DFT results

gas-phase reaction SiHCl<sub>3</sub> + H<sub>2</sub>O<sub>2</sub> → SiCl<sub>3</sub>OOH + H<sub>2</sub> by transition-state theory with Eckart tunneling on CCSD(T)//ωB97X-D3(BJ) (remark: the same calculation in ωB97M-V missed its lab check on rates) -> common logarithm of the high-pressure limiting rate coefficient in cm³ molecule⁻¹ s⁻¹ at 100 °C -34.5, common logarithm of the high-pressure limiting rate coefficient in cm³ molecule⁻¹ s⁻¹ at 200 °C -30.4, common logarithm of the high-pressure limiting rate coefficient in cm³ molecule⁻¹ s⁻¹ at 300 °C -27.6, common logarithm of the high-pressure limiting rate coefficient in cm³ molecule⁻¹ s⁻¹ at 400 °C -25.5
Sb-doped Mo(110) (one substitutional dopant, site 2.1 Å below the surface) by BEEF-vdW on rescaled rev-vdW-DF2 geometries (remark: the same calculation in rev-vdW-DF2 missed its lab check on pure metals) -> formation energy of substitutional Sb at the Mo site relative to SbH<sub>3</sub>(g) − 3/2 H<sub>2</sub>(g) and Mo(s) -0.32 eV, energy change on moving the impurity to this site from an equivalent site 4.4 Å below the surface 0.26 eV
isolated neutral Ti–Br atom pair, head-on approach along the lowest potential curve found, at the stated c.m. energy by scalar-relativistic CCSD(T) (remark: not checked against measurements) -> turning-point distance for a collision energy of 1000 eV 0.546 Å
Si<sub>3</sub>H<sub>8</sub>* dissociation to SiH<sub>3</sub>SiH<sub>2</sub>SiH<sub>2</sub>* and H* on C54-phase TiSi<sub>2</sub>(131) with mixed Si/Ti termination (indexed with a < b < c) by harmonic transition-state theory on rev-vdW-DF2 (remark: this method missed its lab check on barriers; a bond is so stretched that an adsorbate may be little more than its pieces; it probably has a faster way to split) -> log10 of the backward rate constant in site⁻¹ s⁻¹ at 300 °C and unit coverages 7.3
ligand dissociation over Si-terminated Mo<sub>5</sub>Si<sub>3</sub>(110) (*Mo(N(CH<sub>3</sub>)<sub>2</sub>) → *Mo + *N(CH<sub>3</sub>)<sub>2</sub>) by rev-vdW-DF2 -> d(Mo–N) at the transition state for the bond being cleaved 3.36 Å, transition-state imaginary-mode wavenumber with immobile slab atoms, sign dropped 75 cm⁻¹, Bader charge on the adsorbate in the transition state (net) -0.67 e, ZPVE correction to the forward barrier height -0.01 eV
polar orthorhombic (Pca21) HfO2 with Y on 6.25% of the cation sites and compensating vacancies on 1.56% of the O sites, (111) film at +3% biaxial strain, one quasi-random Hf30Y2O63 cell by r²SCAN+rVV10 (remark: not checked against measurements) -> orientationally averaged static dielectric constant, clamped cell 26.9, static dielectric constant normal to the film at fixed strain 24.7, orientationally averaged ε<sub>∞</sub> 4.64, static dielectric constant along the long a axis at fixed strain 20.5, static dielectric constant along b at fixed strain 28.1, static k value along the polar c axis at fixed strain 32.3
H–Si(100)-2×1 (two H per dimer, one on each Si), ordered monolayer of the alkene C20H40 (Si-H* + R-CH=CH2 → Si-CH2CH2R*, R = octadecyl), molecules packed at 3.38 per nm², 2 to a cell by rev-vdW-DF2 (remark: not checked against measurements) -> energy change per molecule on reaction of the gas with the uncoated surface (negative if energy is released) -2.90 eV, grafting energy per unit area from the vapour onto the ungrafted surface (negative = favourable) -9.8 eV/nm²
oxygen vacancy near the Al<sub>2</sub>SiO<sub>5</sub>/GaN(0001) interface, 5.0 Å into the amorphous Al2SiO5 from interface 1, the Ga face, (0001), of GaN against Al2SiO5, total charge +1, reaction: H in the O vacancy → the vacancy + H on a nearby anion by HISS + transition-state theory with a kT/h prefactor (remark: one path at one site in one model; not checked against measurements) -> common logarithm of the forward rate coefficient in s⁻¹, with zero-point correction, at 125 °C -21.3, common logarithm of the forward rate coefficient in s⁻¹, with zero-point correction, at 400 °C -7.1
amorphous InGaZnO4 (cooled at 3 K/ps), O atom (neighbours Ga at 2.01 Å (which has 5 O), In at 2.06 Å (5 O), Zn at 2.10 Å (4 O), In at 2.19 Å (6 O); 3.85 Å from the defect) at interstitial H (charge -1; as H on metal; nearest metals In at 1.8 Å, Ga at 2.1 Å, Ga at 2.6 Å, Ga at 2.8 Å and Ga at 2.8 Å) by r²SCAN ΔSCF (remark: not checked against measurements; a learned potential made the glass; usually not the lowest form at this charge; includes a lasting rearrangement of the glass; without the cell's charged background, about 0.2 eV higher per unit of positive charge) -> O 1s BE shift vs. mean O BE of the defect-free film -0.06 eV
gas-phase DI channel e⁻ + RuOBr<sub>4</sub> → 2e⁻ + RuOBr<sub>3</sub>⁺ + Br by ωB97M-V//ωB97X-D3(BJ) (remark: not checked against measurements) -> 0 K thermochemical threshold energy 10.45 eV
subsurface H migration toward the (110) surface of Nb, H at 1.6 at./nm², from its strongest binding site 2.15 to 4.3 Å under the surface to its strongest up to 2.15 Å under it, uncorrected for tunneling by r²SCAN+rVV10 + harmonic transition-state theory on rescaled rev-vdW-DF2 geometries and vibrations -> log₁₀ rate constant (s⁻¹) at 200 °C 9.7, log₁₀ rate constant (s⁻¹) at 300 °C 10.4, log₁₀ rate constant (s⁻¹) at 400 °C 10.8
dissociation of adsorbed SiCl(CH<sub>3</sub>)<sub>3</sub> into adsorbed Si(CH<sub>3</sub>)<sub>3</sub> and Cl on Ni(111) by r²SCAN+rVV10//rev-vdW-DF2 (remark: the same calculation in rev-vdW-DF2 missed its lab check) -> energy barrier for the surface reaction from the adsorbed initial state 0.70 eV, transition-state energy referenced to the vapor-phase reactant 0.00 eV